Crystal  Case  Functional  Remark  Reaction enthalpy at 298 K [kJ/mol]
the gas-phase abstraction Si(CH3)3(N(CH3)2) + O → Si(CH2)(CH3)2(N(CH3)2) + OH  -  PW6B95-D3(BJ)//ωB97X-D3(BJ)  -  -6.0
the gas-phase ligand exchange GaH2(C2H5) + BH3 → GaH3 + BH2CH2CH3  -  PBE0-D3(BJ)//ωB97X-D3(BJ)  not checked against measurements  -31.8
ReF6 + Al(CH3)2Cl → ReClF5 + Al(CH3)2F (gas-phase ligand exchange)  -  CCSD(T)//ωB97X-D3(BJ)  not checked against measurements; strong spin-orbit coupling is left out  -23.2
gas-phase silylation Sc(Me-amd)3 + SiH4 → Sc(Me-amd)2(SiH3) + HMe-amd  HMe-amd: N,N'-dimethylacetamidine, Me-amd: N,N'-dimethylacetamidinate  PW6B95-D3(BJ)//ωB97X-D3(BJ)  not checked against measurements  165.4